DFT results

Q: What does vdW-DF-cx give for Nb1 S2 Se2 Sn1 [P3m1] (biaxial ε∥ = -1.6%, (0001) plane)?
A: The calculated band gap is 0.00 eV.

Q: What does PET-OMat-S (machine-learned potential) give for C2 Ge1 Si3 [P3m1] (remark: doubtful: it includes the strain energy of another functional's geometry)?
A: The formation energy is 0.14 eV/atom.

Task: estimate the PET-OMAD-S (machine-learned potential) result for Mg1 O2 Zn1 [P-6m2] (ε_[0001] = +0.8%, uniaxial).
Answer: lowest optical phonon at the zone centre (negative if imaginary) 193.3 cm⁻¹

Task: estimate the MACE-MPA-0 (machine-learned potential) result for N3 Nb1 Ti2 [C2/m].
Answer: formation energy -1.52 eV/atom